Crystal; Space group; System; Functional; Remark; Result
orthorhombic bismuth metasilicate; Cmc2₁, orthorhombic; (310) slab; band alignment (HSE06, as a correction to r2SCAN); about 1.4 eV more on a face of like energy; E_CBM − E_CBM(InP) at the HSE06 level 0.95 eV
CuIn3P2Te2; P-4m2; -; HSE06 with spin-orbit coupling where it matters, at 300 K; -; hole density-of-states effective mass (HSE06) 0.31 mₑ